Simulation summary

Q: What does r2SCAN give for Pb_Zr in HfZrN2 (P4/mmm, No. 123) (25% Pb-doped, under +1% (001) epitaxial strain)?
A: The DOS near EF (about ±0.4 eV) is 0.286 states/eV per atom.

Q: What does LAK give for ZrMoN2 (P-6m2, No. 187)?
A: The DOS near EF (about ±0.4 eV) is 0.392 states/eV per atom.

Task: estimate the MACE-MPA-0 (machine-learned potential) result for MoCrSiGe (P21).
Answer: lowest zone-center optical phonon frequency (negative if imaginary) 106.1 cm^-1

Task: estimate the PBE result for Ba3Sr3Pb2SO (I-42m, No. 121) (remark: doubtful: the cell and its end members may not have kept one structure).
Answer: mixing enthalpy with respect to P-4m2 Ba3Sr3Pb2O2 and P-4m2 Ba3Sr3Pb2S2 1.592 meV per atom

Q: What does PET-OMat-S (machine-learned potential) give for Ca3S2Se (P-6m2, No. 187)?
A: The bulk modulus B is 53 GPa.

Q: What does PBE+D3(BJ) give for Sb_S (next to 2 Nb and 1 W) in NbWS2Se2 (Cm, No. 8) (substituted fraction x = 1/12)?
A: The energy of substitution is 2.4 eV.

Q: What does LDA give for the (10-10) facet of VMoN2 (P-3m1, No. 164) (d_slab = 9.6 Å)?
A: The DOS near EF (about ±0.2 eV) is 0.491 states/eV per atom.

Task: estimate the GFN1-xTB (tight binding) result for Ga3Al2P3As2 (Cm, No. 8).
Answer: bulk modulus B 62 GPa

Task: estimate the r2SCAN result for InAl3Ga2N6 (P1).
Answer: mixing enthalpy with respect to R3 InGa5N6 and R3 InAl5N6 4.243 meV per atom

Task: estimate the PET-OMat-S (machine-learned potential) result for the (001) facet of CoGa2 (P4/mmm, No. 123) (d_slab = 5.7 Å).
Answer: E_surf 1.0 J m⁻²

Q: What does r2SCAN give for the (11-20) surface of InAl2P3 (P3m1) (8.0 Å film)?
A: The ionization potential (IP) is 5.8 eV.

Task: estimate the BLYP result for ferroelectric NaNO2 (remark: doubtful: it includes the strain energy of another functional's geometry).
Answer: ΔEf -1.0 eV atom⁻¹
When NaNO2 (Imm2) is measured, the formation enthalpy is -358.65 kJ/mol, or -0.92929 eV/atom (298 K).